Calculations on an O atom (bonded to 1 In and 2 Ga; 3.97 Å from the defect) at interstitial H (charge -1; as H on metal; nearest metals In at 1.8 Å, In at 2.0 Å, Zn at 2.4 Å, Zn at 2.7 Å and In at 3.2 Å) in a-In–Ga–Zn–O with cation ratio In:Ga:Zn = 2:1:2 with DFT (r2SCAN) (remark: not checked against measurements; a learned potential made the glass; usually not the lowest form at this charge; without the cell's charged background, about 0.2 eV higher per unit of positive charge; with the core hole its sign may differ) yield an initial-state O 1s core-level binding energy shift relative to the O average in the defect-free film of -0.03 eV and an initial-state O 1s core-level binding energy shift relative to the same atom in the defect-free structure of -0.11 eV.
With ωB97M-V/SMD//B3LYP-D4, we obtain for the first transition state in the aqueous cleavage of the Si-Ge bond of Si(GeH3)(OH)2-GeH3 (a cluster model of SiGe) by F⁻ (4 further explicit waters, etchant at 1 mol/L, associative path; at this point: Si-F forms) a Si-Ge Wiberg bond order (bond to the leaving group) of 0.83, an IAO charge on the central Si atom of 1.23 e, an IAO partial charge of the leaving germanium atom of 0.08 e and a bond order (Wiberg) of the nascent Si–F bond of 0.21.
Calculations on one Cl2 molecule on free-standing graphene with a six-atom pore (one ring) with r2SCAN+rVV10 (remark: r2SCAN+rVV10 missed its lab check on the few such cases measured; one such state, which may not be the lowest) yield an energy change on dissociative chemisorption from the free gas of -5.20 eV.
Calculations on S on Si's site next to Te on Si's site in diamond cubic Si (Fd-3m) (charge +1, spin 1/2, about Cs symmetry, nucleus: Si with 4 Si at 2.35 to 2.36 Å, 3.87 Å from the atom with the most spin) with r2SCAN on HSE06 geometries (remark: probably depends on the cell's size; sensitive to the k-mesh; the isotropic part lacks core polarization) yield an A_iso(²⁹Si) of -17.4 MHz and a ²⁹Si anisotropic HFCC A_aniso (A∥ = A_iso + 2A_aniso) of -0.72 MHz.
Calculations on P on Si's site with added H near the interface of HfO2 on Si(001) (8.5 Å into the Si from interface 1, the upper (001) face of Si against HfO2) with DFT (r2SCAN) (remark: one site in one model; the passivant doesn't stay bonded at the defect; this method missed its lab check) yield a Si-H bond distance, charge state 0 of 1.611 angstrom, a harmonic wavenumber of the Si-H stretching vibration for charge state 0 of 1389 cm^-1, a Si-D stretch frequency in the harmonic approximation, charge state 0 of 999 cm^-1 and a ν_anh(Si-D), charge 0 of 925 cm^-1.
Calculations on the reaction W((CH3)3CN)2(N(CH3)2)2(g) + 6 (CH3)3CNH2(g) → W(s) + 12 CH3CH2CH3(g) + 5 N2(g) with ωB97M(2) with measured sublimation enthalpies (remark: the same calculation in ωB97M-V missed its lab check) yield a change in enthalpy on reaction, ΔH, at 298 K of -3.31 eV.
With r2SCAN+rVV10 on rev-vdW-DF2 geometries, we obtain for an ordered monolayer of the phosphonic acid C12H27O3P (R-PO(OH)2 → RPO3H* + ½ H2, R = dodecyl) on pristine (0001) facet of Ti (surface density 3.37 molecules per nm², 1 in each cell) (remark: not checked against measurements; r2SCAN+rVV10's magnetism here may be an artefact; without spin, though the layer may be magnetic) a per-molecule reaction energy ΔEr (from the uncoated surface and gaseous reactant, ΔEr < 0 favorable) of -5.11 eV.
With DFT-PBEsol, we obtain for the band of the symmetric C-H stretch of CH3 bonded to C (the higher in wavenumber of 2 such; one mode per cell) at the reacting site after the step ZnEt2 → ZnEt* + Et* on pristine Rh(111) slab (A_cell = 1.0 nm²) (remark: the product may have lower forms) an avg. bond length (stretching bonds) of 1.105 angstrom.
With ωB97M-V//ωB97X-D3(BJ), we obtain for the reaction of TiHF3 with H2 to form TiH2F2 and HF in the gas phase (remark: this method missed its lab check on transition metals' reaction enthalpies) a ΔHr(T = 298 K) of 201.5 kJ/mol, a reaction Gibbs free energy (T = 100 °C, p = 1 bar) of 191.8 kJ/mol, a reaction Gibbs free energy (T = 200 °C, p = 1 bar) of 189.3 kJ/mol, a reaction Gibbs free energy (T = 300 °C, p = 1 bar) of 187.0 kJ/mol and a reaction Gibbs free energy (T = 400 °C, p = 1 bar) of 184.7 kJ/mol.
Calculations on the activated complex in the gas-phase protolytic reaction between TaF5 and PH3 that yields Ta(PH2)F4 and HF (on the singlet potential energy surface) with ωB97X-D3(BJ) yield an absolute value of the imaginary frequency of 617 cm^-1 and a Hirshfeld charge of the first reactant fragment of -0.13 e.
Calculations on an O atom (bonded to 4 Zn at 1.89 to 1.98 Å) in amorphous In-Zn oxide (In:Zn = 1:5) (defect-free, quenched sample 3) with r2SCAN with semicore states (remark: such values missed their lab check; a learned potential made the glass) yield an oxygen-17 quadrupolar coupling C_Q of -1.25 MHz.
Calculations on Ni_i in amorphous La2Si2O7 (defect charge +1, ensemble average over cells) with r2SCAN+rVV10 on r2SCAN geometries (remark: not checked against measurements; a learned potential made the glass; may be too low, as a lower state was found; a lower path may be missing) yield a ΔE‡ for 10 Å migration from the lowest-energy site of 1.72 eV.
With LAK on r2SCAN geometries, we obtain for an O atom (bonded to 1 In and 2 Ga at 1.84 to 2.10 Å) in amorphous ternary oxide containing indium and gallium in a mole ratio of 1 to 5 (melt-quench model no. 6, without defects) (remark: such values missed their lab check; a learned potential made the glass) an oxygen-17 quadrupolar coupling C_Q of 4.73 MHz.
Calculations on an F atom (bonded to Sn of the surface) of reacted MoF6 (split into F5Mo (on O and Sn) and F (on Sn)) on bare (110) surface of rutile SnO2 (θ = 0.78 nm⁻²) with r2SCAN ΔSCF on r2SCAN+rVV10 geometries (remark: not checked against measurements; other products may be lower) yield a F 1s BE shift (reference: F attached to Mo in MoF6 vapor) of -3.41 eV, an initial-state contribution to the F 1s core-level shift relative to F bonded to Mo in gas-phase MoF6 of -2.60 eV and a screening contribution to the F 1s binding energy shift with respect to F bound to Mo in gaseous MoF6 of -0.81 eV.
Calculations on a Ti_Hf-O_i pair in polar orthorhombic hafnium(IV) oxide (Pca2_1) (charge -1, spin 1/2, about C1 symmetry, nucleus: Ti with 7 O at 1.86 to 2.44 Å, part of the defect, 2.96 Å from the atom with the most spin) with hybrid DFT (HSE06) (remark: transition-metal guests' couplings missed their lab check; this charge is never the stable one; the electron may be partly the host's own) yield a smallest-magnitude principal value of the ⁴⁷Ti hyperfine tensor of 1.76 MHz, an intermediate-magnitude principal value of the ⁴⁷Ti hyperfine tensor of 1.92 MHz, a largest-magnitude principal value of the ⁴⁷Ti hyperfine tensor of 2.36 MHz and an a_iso^core(⁴⁷Ti) of -0.89 MHz.
Calculations on Al diffusion along the Σ13 (320)[001] symmetric tilt grain boundary in fcc Cu with RPBE (remark: the same calculation in r2SCAN missed its lab check) yield a diffusion barrier of the Al_CuV_Cu pair along [001] of 0.55 eV, a diffusion barrier of the Al_CuV_Cu pair along [2-30] of 1.12 eV, an activation energy for migration of the Al interstitial or interstitialcy along [001] of 0.82 eV and an activation energy for migration of the Al interstitial or interstitialcy along [2-30] of 1.21 eV.